{"formula": "NbIr3", "sg": "Pm-3m", "xc": "r2SCAN", "perceptual lightness L*": 83, "a*": 1, "CIE b*": -2, "CIELAB chroma C*": 2}